Simulation summary

At the RPBE//r²SCAN+rVV10 level, the reaction O-TaCl4* + Si2H6 → O-TaHCl3* + SiH2(SiH3)Cl (ligand swap with a co-reactant; following O-H* + TaCl5 → O-TaCl4* + HCl; the grafted Ta is bonded to one O and one OH of the surface) on α-cristobalite SiO2(101) with single silanols (one OH per surface Si) at 4.9 per nm² (1.63 nm² slab cell) (remark: not checked against measurements) shows an adsorption energy before reaction, E(adsorbed) − E(separated) of 0.19 eV, a reaction energy after desorption of the gaseous product, relative to the separated reactants of 0.08 eV, a reaction energy from separated reactants to separated products, best site found of 0.19 eV, an E(adsorbed products) − E(separated reactants), before desorption of 0.37 eV and an energy of desorption of the gaseous product of -0.28 eV.
According to HSE06 + one-dimensional multiphonon theory, a single vacancy complexed with an O interstitial defect in diamond cubic silicon (space group Fd-3m, no. 227) (spin magnetic moments of 1 and 0 μB in charge states +1 and 0, respectively) (remark: a lower electronic state was found; one vibration describes it poorly; such values missed their lab check badly, and real capture can be far faster) has a hole capture cross section by direct multiphonon emission at 300 K for the defect in charge state 0 of 8.5e-17 cm², a hole capture cross section by direct multiphonon emission at 150 K for the defect in charge state 0 of 2.7e-18 cm², a hole capture cross section by direct multiphonon emission at 450 K for the defect in charge state 0 of 2.4e-16 cm², a hole capture coefficient Cp at 300 K by direct multiphonon capture, initial charge state 0 of 1.3e-09 cm³/s and an activation energy of the hole capture cross section near 300 K for charge state 0 of 0.08 eV.
At the binary-encounter-Bethe (BEB) theory on Hartree-Fock orbitals with an ωB97M-V threshold level, gaseous GeF3(NH2) (name: aminotrifluorogermane) (remark: not checked against measurements) shows a Maxwellian electron-impact ionization rate coefficient at Te = 2 eV of 3.6e-17 m³/s, a Maxwellian electron-impact ionization rate coefficient at Te = 3 eV of 4.3e-16 m³/s, a Maxwellian electron-impact ionization rate coefficient at Te = 5 eV of 4.1e-15 m³/s and a Maxwellian electron-impact ionization rate coefficient at Te = 10 eV of 3.1e-14 m³/s.
At the HSE06 on r²SCAN geometries level, an O atom (neighbours Ga at 1.89 Å (which has 4 O), Zn at 1.96 Å (4 O), Zn at 2.02 Å (4 O), Ga at 2.09 Å (3 O); 3.23 Å from the defect) at an O vacancy holding one H (charge -1; as H on metal; the missing O was bonded to 2 Ga and 1 Zn; nearest metals Ga at 1.6 Å, Zn at 1.7 Å, Ga at 2.1 Å, Ga at 3.1 Å and Zn at 3.5 Å) in amorphous InGaZnO4 quenched at 3 K/ps (remark: such values missed their lab check; a learned potential made the glass; it may ionize in a larger cell; metals trap two of the electrons, and in HSE06 such forms are almost never as stable as charge +1; the sign means little, as η is near 1) shows an oxygen-17 quadrupolar coupling C_Q of -2.87 MHz and a quadrupolar asymmetry parameter ηQ of 0.96.
According to RPBE, Ti replacing Al in B2 ruthenium aluminide (remark: not checked against measurements) has an isotropic elastic dipole (positive for lattice expansion) of 2.8 eV.
At the scalar-relativistic LDA level, an isolated pair of neutral Be and Ta atoms (lowest electronic state found, relative to the separate atoms) (remark: not checked against measurements; lacks spin-orbit coupling, which matters here) shows a pair potential V(r) at r = 1.3 Å of 8.266 eV, a pair potential V(r) at r = 1.4 Å of 5.013 eV, a pair potential V(r) at r = 1.5 Å of 2.847 eV, a pair potential V(r) at r = 1.6 Å of 1.383 eV, a pair potential V(r) at r = 1.8 Å of -0.193 eV and a pair potential V(r) at r = 2 Å of -1.322 eV.
According to PBEsol on HSE06 geometries, O on N's site next to a vacancy of N in β-Si3N4 (space group P63/m) (charge +1, spin 1/2, on the N site with 3 Si at a mean 1.73 Å and the N site with 3 Si at a mean 1.74 Å, about Cs symmetry, nucleus: Si with 3 N at 1.71 Å, 2.51 Å from the atom with the most spin) (remark: this charge is never the stable one; the isotropic part lacks core polarization) has an isotropic hyperfine constant a(²⁹Si) of -260 MHz and an anisotropic HF interaction constant b for ²⁹Si (defined by A∥ = a + 2b) of -24.4 MHz.
At the DD-PBE0 on HSE06 geometries level, a Fe interstitial defect in monoclinic hafnium oxide (space group P21/c, no. 14) (charge +1, spin 3/2, about Ci symmetry, nucleus: Hf with 7 O at 2.03 to 2.26 Å, 4.68 Å from the atom with the most spin, mean of 2 alike) shows a Voronoi atomic spin population ρ of 0.002 electrons.
At the ωB97M-V/SMD//B3LYP-D4 with 12 explicit outer waters level, the [CoF(H2O)5]⁺ cation in water (six-coordinate octahedral, total spin 3/2) shows a summed IAO partial charge of the outer waters of 0.29 e.
According to HSE06 on r²SCAN geometries, an In atom (bonded to 4 O; to 5 O without the defect; 2.25 Å from the defect) at an O vacancy (charge +2; the missing O was bonded to 4 In; nearest metals In at 1.7 Å, In at 2.1 Å, In at 2.3 Å, In at 2.5 Å and Zn at 3.2 Å) in amorphous In-Ga-Zn oxide (In:Ga:Zn = 5:1:6) (remark: such values missed their lab check, which had only other elements; a learned potential made the glass; includes a lasting rearrangement of the glass) has a ¹¹⁵In quadrupolar coupling constant C_Q of 282 MHz.
According to r²SCAN+rVV10, one tungsten atom on free-standing graphene with a six-atom hole (one ring) whose 6 rim atoms each carry one fluorine atom (remark: not checked against measurements; a trap on the path costs more to leave; the highest hop lies on one face, not in the crossing; assumes that the spin changes freely) has an out-of-plane migration barrier through the layer from the landing site of 1.67 eV.
At the ωB97X-D3(BJ) level, gaseous PhEt⁺ (doublet, cation of: ethylbenzene) shows a CH2 group Hirshfeld spin population of 0.10, a spin population from Hirshfeld analysis on the carbon atom carrying no hydrogen of 0.29, a lowest integrated Hirshfeld spin density on a single CH group of 0 and a max. Hirshfeld spin population per CH group of 0.35.